Computed values

According to r2SCAN+U, Dy2MnSbO7 (Imma) has a ΔH_f of -2.90 eV atom⁻¹.
At the r²SCAN level, Ba2GaO3Cl (P4/nmm) shows a magnetization M of 0.00 Bohr magnetons per atom.
According to PBE, MgOsB (Fddd) has a magnetization M of 0.00 Bohr magnetons per atom.
According to r²SCAN, CsCu2Br3 (Cmcm) has a ΔH_f of -0.94 eV atom⁻¹.
According to PBE, ScNi2P (Pnma) has a ΔH_f of -0.91 eV atom⁻¹.
According to r2SCAN+D4, ICl (P2_1/c) has a ρ of 3.86 g/cm³ and a decomposition energy (negative if stable) of -5 meV atom⁻¹. Measurements on ICl (P21/c) find a density of 3.66 g/cm³ (β, 273 K).
According to r²SCAN, ScMgGe (I4/mmm) has an atomic volume of 19.6 Å³ per atom.
At the r²SCAN level, NiFe2VO6 (Pc) shows a maximum magnetic moment on an individual atom of 3.70 μ_B and an energy change from FM to the most stable non-FM ordering of -112 meV per magnetic atom.